amorphous InGaZnO_x (In/Ga/Zn molar ratio 1/1/2), Zn atom (bonded to 4 O; to 3 O without the defect; 3.30 Å from the defect) at an O vacancy (charge +2; the missing O was bonded to 2 Ga and 1 Zn; nearest metals Ga at 1.7 Å, Zn at 1.9 Å, Ga at 1.9 Å, Zn at 3.3 Å and In at 3.3 Å) by HSE06 on r2SCAN geometries (remark: such values missed their lab check; a learned potential made the glass; the structure isn't a minimum in HSE06; includes a lasting rearrangement of the glass) -> quadrupole coupling C_Q of ⁶⁷Zn 11.5 MHz
amorphous InGaZnO4 of low density (5.24 g/cm³), In atom (bonded to 5 O; to 6 O without the defect; 3.59 Å from the defect) at an O vacancy holding one H (charge +1; as H on metal; the missing O was bonded to 2 Ga and 1 Zn; nearest metals Ga at 1.8 Å, Ga at 2.1 Å, Zn at 2.7 Å, In at 3.6 Å and In at 3.9 Å) by r2SCAN (remark: not checked against measurements; a learned potential made the glass; without the cell's charged background, about 0.2 eV higher per unit of positive charge; with the core hole its sign may differ) -> initial-state In 1s binding-energy shift (relative to its element's mean in the defect-free film) -0.38 eV, initial-state In 1s binding-energy shift (relative to the same atom without the defect) 0.02 eV
bond-breaking step that turns adsorbed CH2OH into adsorbed HCHO plus hydrogen adatom on Al/Ir-terminated IrAl(110) by r2SCAN+rVV10//rev-vdW-DF2 (remark: not checked against measurements) -> reaction energy (each species adsorbed separately) -0.43 eV
the reaction Rh(cod)* + O* → Rh* + cyclo[CH(O)CH2CH2CHCHCH2CH2CH]* on Rh(111), cod: 1,5-cyclooctadiene by r2SCAN+rVV10//rev-vdW-DF2 (remark: this method puts whole depositions too far uphill; the slab's lower magnetic state isn't used) -> reaction energy (each species adsorbed separately) 1.44 eV
single Ru adatom at an A step (with a square microfacet) of Ni(111) by transition-state theory on RPBE (remark: the same calculation in r2SCAN+rVV10 missed its lab check on barriers; the prefactor is assumed, and may be tenfold off) -> rate per path of descending the step by exchange (25 °C) 2.2e+10 s⁻¹, rate per path of descending the step by exchange (100 °C) 5.5e+10 s⁻¹
rutile titanium dioxide, molybdenum replacing titanium (Mo(Ti)) by r2SCAN with HSE06 band edges (remark: less sure for a partly filled d or f shell; a charge may not be stable; the host's gap is unsure) -> transition level above valence band (+1/0) 2.51 eV, transition level below conduction band (+1/0) 0.87 eV, transition level above valence band (0/-1) 2.65 eV, transition level below conduction band (0/-1) 0.73 eV
scandium-doped tetragonal Hf0.5Zr0.5O2 (space group P42/nmc) with Sc on 12.5% of its cation sites and compensating vacancies on 3.12% of its O sites, in-plane lattice fixed to the polar phase's (111) plane at 0% biaxial strain, most stable orientation of this phase, one Hf14Zr14Sc4O62 special quasirandom structure by r2SCAN+rVV10 (remark: not checked against measurements) -> shortest edge of the pseudocubic cell 5.061 Å, middle edge of the pseudocubic cell 5.062 Å, longest edge of the pseudocubic cell 5.148 Å
non-crystalline HfO2 with 6.7 surface OH groups per square nanometer, inhibitor layer of iodoethane (bound by EtI → C2H5* + I*), grafting density 0.8 molecules/nm², 1.19 nm² simulation cell by r2SCAN+rVV10 (remark: one patch of a glass that a learned potential made) -> mean length of the C-O bonds to the surface 1.45 Å, mean Bader charge of a molecule's largest adsorbed fragment 0.56 e, change in the cell's dipole moment from the uninhibited surface (positive if its positive end points outward) -0.38 e Å
one Ni atom on a free-standing trigonal-prismatic (1H) MoSe2 monolayer with two adjacent Se top-bottom pairs missing by r2SCAN+rVV10 (remark: not checked against measurements; leaving the opening costs more) -> barrier to pass through the sheet from where it lands 0.46 eV
gas-phase reaction Sc(OMe)3 → ScH(OMe)2 + HCHO by transition-state theory on PBE0-D3(BJ) (remark: not checked against measurements; the saddle lies below the separated products) -> log10 of the high-pressure rate constant in s⁻¹ (200 °C) -12.6, log10 of the high-pressure rate constant in s⁻¹ (300 °C) -7.3, log10 of the high-pressure rate constant in s⁻¹ (400 °C) -3.5
Mo(110)-(2×1) with 0.5 ML of O in threefold hollow sites, N atom (bonded to 3 C, and to Mo of the surface) of intact adsorbed NMe3, surface concentration Γ = 0.89 nm⁻² by r2SCAN+rVV10 -> shortest bond length N-C 1.47 Å, longest bond length N-C 1.48 Å, bond length N-Mo (to the surface) 2.64 Å, height above the adsorbate-free surface's top heavy atom 1.6 Å
α-cristobalite SiO2(101) with 4.9 single silanols per nm², band of the Si-I stretch of I bonded to Si (mixed with the skeletal bend at SiH2 bonded to I and O; one mode per cell) at the reacting site after the step O-H* + SiH2I2 → O-SiH2I* + HI, 1.6 nm² cell by rev-vdW-DF2 (remark: such values missed their lab check in r2SCAN+rVV10; the product may have lower forms; less sure, as it couples to atoms that were held) -> harmonic wavenumber 340 cm-1